First-principles data

(010)-oriented Fe₂Pt₂PdNi surface (Cm), 7.6 Å thick layer; GGA-PBEsol; workfunction 5.04 eV
(100)-oriented Ca₂Rh surface (I4/mcm), 10.4 Å thick layer; GGA-PBEsol; workfunction 2.61 eV
(101̄0)-oriented Ca₃RhGa₃Ge₂ surface (P6̄2m), 17.8 Å thick layer; BEEF-vdW; workfunction 3.20 eV
(110)-oriented Y₂NiIn surface (P4/mmm), 4.8 Å thick layer; MGGAC; workfunction 3.18 eV
EuRu₂As₂, (101) thin film, about 8 Å thick, with silicon in place of the outermost arsenic; HSE; workfunction 4.61 eV
(101)-oriented Ca₃Y surface (P4/nmm), 11.1 Å thick layer; r²SCAN; workfunction 2.75 eV
Mg6Y2Zr (P6/mmm), (10-10) surface, 7.7 Å film; r²SCAN; workfunction 3.78 eV
(100)-oriented PuRu₂Si₂ surface (I4/mmm), 6.1 Å thick layer; GGA-PBEsol; workfunction 4.34 eV
(110)-oriented CaPdBi surface (F4̄3m), 7.1 Å thick layer; r²SCAN; workfunction 3.66 eV
(010)-oriented Ir₂Si surface (Pnma), 6.0 Å thick layer; TM; workfunction 5.10 eV
(100)-oriented RuIn₃ surface (Pnma), 7.3 Å thick layer; GGA-PBEsol (remark: doubtful); workfunction 4.06 eV
(100)-oriented Sc₃Mo₄ surface (I4/mmm), 4.8 Å thick layer; HSE; workfunction 3.40 eV
(100)-oriented Nb₂Co₂In surface (P4/mbm), 7.0 Å thick layer; HSE; workfunction 3.90 eV
Hf3Ti3GeSi2 (P-62m), (10-10) surface, 6.0 Å film; r²SCAN; workfunction 3.97 eV
(100)-oriented AuAg₂In surface (I4/mmm), 8.2 Å thick layer; r²SCAN; workfunction 4.43 eV
InSnBi, (100) thin film, about 9 Å thick, with mercury in place of the outermost indium; r²SCAN; workfunction 4.10 eV
Y₃PTe₂, (101̄0) thin film, ≈11-Å-thick layer, indices in the ordered crystal's lattice basis; HISS; workfunction 3.47 eV
(101̄0)-oriented Ta₂Nb surface (P3̄m1), 8.0 Å thick layer; WC; workfunction 3.99 eV
(010)-oriented YNbN₂ surface (Pnma), 4.9 Å thick layer; vdW-DF3-opt1; workfunction 3.50 eV
(101̄0)-oriented Au₃Bi₅Sb surface (P31m), 5.9 Å thick layer; r²SCAN (remark: doubtful); workfunction 4.08 eV
(100)-oriented Ba₈La surface (I4/mmm), 12.6 Å thick layer; r²SCAN; workfunction 2.35 eV
(100)-oriented CaNi₂SiAs surface (I4mm), 4.0 Å thick layer; GGA-PBEsol; workfunction 4.06 eV
(101̄0)-oriented Zr₃IrGa₅ surface (P6̄2m), 23.0 Å thick layer; GGA-PBEsol; workfunction 3.62 eV
TaAu5 (P-62m), (10-10) surface, 8.5 Å film; HSE; workfunction 5.30 eV
MgLaPd₂Ge₂, (101̄0) thin film, ca. 8 Å thick, in the ordered crystal's own setting, outermost Pd sites occupied by Pt; LDA (remark: doubtful); workfunction 3.87 eV
(101)-oriented Sc₂Cu₂Sn surface (P4/mbm), 4.7 Å thick layer; r²SCAN; workfunction 3.21 eV
(110)-oriented RuPdZnGa surface (F4̄3m), 4.2 Å thick layer; r²SCAN; workfunction 4.67 eV
(100)-oriented Nb₃N surface (Pnma), 11.0 Å thick layer; r²SCAN; workfunction 3.61 eV
(100)-oriented Ta₄Ir surface (I4/m), 7.1 Å thick layer; r²SCAN; workfunction 3.77 eV
Sc3PdGe3 (C2/m), (001) surface, 12.3 Å film; GGA-PBEsol; workfunction 3.72 eV
TiPt2Ga (P63/mmc), (10-10) surface, 7.3 Å film; r²SCAN; workfunction 4.36 eV
(101̄0)-oriented LaAu₂ZnGa₂ surface (P3̄m1), 11.4 Å thick layer; r2SCAN+SOC; workfunction 4.43 eV